pyrite-type AuSb2, neutral Au vacancy defect, 24-atom supercell | SCAN | near-Fermi-level density of states (DOS, window half-width ≈ 0.4 eV) 0.447 states/eV per atom
PdNi2 [P-3m1] | DFT (PBEsol) | spin polarization near the Fermi level -62.07 % | largest single-site spin moment (m_max) 0.718 Bohr magnetons
tetragonal Ni2Sc2Sn [#127] | r2SCAN meta-GGA | near-Fermi-level density of states (DOS, window half-width ≈ 0.2 eV) 0.602 states/eV per atom
La2Sb [I4/mmm], (100) surface, 9.3 Å film | DFT (PBEsol) | near-Fermi-level density of states (DOS, window half-width ≈ 0.2 eV) 1.324 states/eV per atom
L10 FeNi | DFT (PBEsol) | unit-cell parameter a 2.469 Å | cell length c 3.534 Å | ρ 8.832 g/cm³ | avg. NN distance rNN 2.469 Å | mean interatomic distance between iron and its 12 nearest neighbouring atoms 2.479 Å; vs expt.: a = 2.533, c = 3.582 Å (tetrataenite, tetraauricupride type, primitive tetragonal cell, Z=1); FeNi (tetrataenite, P4/mmm): density 8.275 g/cm³ (calculated from cell)
WMoS4 [R3m], neutral Mo vacancy, 24-atom cell, from the pure elements | PET-OMat-S+D3(BJ) (machine-learned potential) | E_form 6.60 eV
Ga2AlAs2Sb [P3m1] | DFT (PBE) | unit-cell parameter a 4.177 Å | cell length c 10.26 Å | ρ 4.693 g/cm³ | avg. NN distance rNN 2.525 Å | minimum atomic pair distance r_min 2.490 Å
monoclinic AuCuHf4 [#12] | PET-OMAD-S (machine-learned potential) | lowest zone-centre optic mode frequency (negative when imaginary) 23.70 cm-1
Ba2SrTi3O9 [P4mm], Cl substituting for O (site 6 of 6), 11.1% Cl | DFT (PBEsol) | calculated largest gap near EF 1.028 eV | calculated energy separation between the highest filled and lowest empty states 0.000 eV
monoclinic AsHf2Pb2Sr2 [#9] | DFT (PBE) | ρ 8.374 g/cm³ | avg. NN distance rNN 2.910 Å | unit-cell parameter a 10.03 Å | lattice constant b 14.11 Å | cell length c 6.460 Å | cell angle beta (conventional cell) 117.6 deg
WPt [Pmma], (001) surface, 15.0 Å film | DFT (PBE) | near-Fermi-level density of states (DOS, window half-width ≈ 0.2 eV) 0.763 states/eV per atom
rhombohedral Al2SSe [#160], two-dimensional (2D) nanosheet, 2-layer-thick film | PBE+D3(BJ) | avg. NN distance rNN 2.383 Å | geometric thickness (center to center of the outermost atoms) 12.82 Å | average layer spacing d_avg 8.000 Å
monoclinic PtS2Se4Sn2 [#8], two-dimensional (2D) nanosheet, 2-layer-thick film | DFT (PBE) (remark: doubtful) | electron affinity χ 4.86 eV
Sn3SiGe4 [Cm], neutral Sn vacancy (site 3 of 3), 32-atom cell, from the pure elements | WC (remark: doubtful: it includes the strain energy of another functional's geometry) | E_form 1.43 eV
YCo2Au2As2 [Pm] | DFT (PBEsol) | unit-cell parameter a 7.435 Å | lattice constant b 3.731 Å | cell length c 8.300 Å | ρ 10.89 g/cm³ | avg. NN distance rNN 2.466 Å | cell angle beta (conventional cell) 96.14 deg
tetragonal AgAl2F8Tl [#139] | r2SCAN meta-GGA | formation energy from the elements -3.08 eV/atom
Mo2S3Te [P-6m2], Sb substituting for Te, 1 in 6 | PET-MAD-S 1.6+D3(BJ) (machine-learned potential) | substitutional energy 0.40 eV
orthorhombic GeNi, (100) surface plane, thickness t = 5.3 Å | revPBE (remark: doubtful: it includes the strain energy of another functional's geometry) | surface energy 1.38 J/m2
Na2Te [Fm-3m], (111) surface, 12.3 Å film | revPBE | calculated direct gap Eg,dir 2.397 eV
trigonal MoSSe [#156], Sb substitutional on Mo (site 4 of 4), 25% Sb-doped | PBE+D3(BJ) | unit-cell parameter a 3.269 Å | cell length c 25.25 Å | ⟨dNN⟩ (dopant site, 6-fold coordination) 2.719 Å | relative change in volume per atom 5.585 %
hexagonal SeTeW [#187], Cr substitutional on W (next to 6 Se), 1 out of 8 | rev-vdW-DF2 (remark: doubtful) | substitutional energy 0.45 eV
orthorhombic LaPt4Zn [#65] | SevenNet-l3i5 (machine-learned potential) | arithmetic mean of the Voigt and Reuss shear moduli 37.77 GPa | Hill Young's modulus EH 104.4 GPa | maximum zone-centre phonon frequency ω_max of the modelled cell 224.8 cm-1 | ν (Hill average) 0.382 | longitudinal wave speed cL in a polycrystal 3.692 km s⁻¹ | S-wave velocity of the polycrystalline material 1.615 km s⁻¹
monoclinic Ge3Si3Sn2 [#8] | SevenNet-l3i5 (machine-learned potential) | V/N 25.0 Å^3/atom
orthorhombic B4CoLu2Ru5 [#65] | MACE-MPA-0 (machine-learned potential) | arithmetic mean of the Voigt and Reuss shear moduli 90.11 GPa | Hill Young's modulus EH 236.0 GPa | maximum zone-centre phonon frequency ω_max of the modelled cell 639.1 cm-1 | ΔH_mix relative to LuCo3B2 (P6/mmm) and LuRu3B2 (P6/mmm) 6.325 meV/atom | ν (Hill average) 0.310 | longitudinal wave speed cL in a polycrystal 5.611 km s⁻¹